Calculated properties

compound	system	theory	remark	result
NH2/NH-terminated amorphous Si3N4 (4.3 NH2/nm², 4.3 NH/nm²)	reaction Ru(PhEt)(Et-chd) → Ru(PhEt)* + Et-chd (Ru(PhEt)(Et-chd) = (1-ethyl-1,4-cyclohexadiene)(ethylbenzene)ruthenium) at a full inhibitor layer of acetylacetone (enol) (bound by Hacac + NH2* → C5H7O2* + NH3; 3.4 per nm²), 1.16 nm² of surface per supercell	rev-vdW-DF2//r2SCAN+rVV10	not checked against measurements; from a constrained structure, not a true saddle; its edge-sharing tetrahedra may be unusually reactive; one patch of a glass that a learned potential made; the slab has a lower form	ΔE‡ relative to the separated reactants 4.95 eV; TS energy on the inhibited surface relative to that on the uninhibited surface, each at its best site 3.46 eV
hydroxyl-covered (-111) face of monoclinic-phase HfO2 with 2.3 singly coordinated and 2.3 bridging OH species per nm²	reaction O-H* + SiMe3(NMe2) → O-SiMe3* + HNMe2 (SiMe3(NMe2) = (dimethylamino)trimethylsilane), 1.31 nm² of surface per supercell	ωB97M-V//r2SCAN+rVV10	r2SCAN+rVV10 missed its lab check on barriers; the reference surface relaxed to a lower form	ΔE‡ relative to the separated reactants -0.49 eV